Calculated properties

formula & system & theory & remark & ⁶⁷Zn quadrupole coupling constant (C_Q) [MHz] & EFG asymmetry parameter η \\
\hline
am-InGaZnO$_4$ & Zn atom (bonded to 4 O; 2.22 Å from the defect) at interstitial H (charge -1; as a hydroxyl; nearest metals Zn at 2.2 Å, Zn at 2.3 Å, Ga at 2.4 Å, In at 2.7 Å and In at 3.0 Å) & DFT-r2SCAN & such values missed their lab check; a learned potential made the glass; it may ionize in a larger cell; metals trap two of the electrons, and in HSE06 such forms are almost never as stable as charge +1; includes a lasting rearrangement of the glass & 18.8 & 0.52 \\